Simulation summary

crystal & space group & case & functional & energy of adsorption of CO from the Heyd–Scuseria–Ernzerhof (HSE06) functional [eV] \\
\hline
Cs$_2$ZrSnTe$_4$(10$\bar{1}$) & P2/c & slab: large & the study of adsorption in HSE06 (starting from r2SCAN+rVV10's structures) & -0.66 \\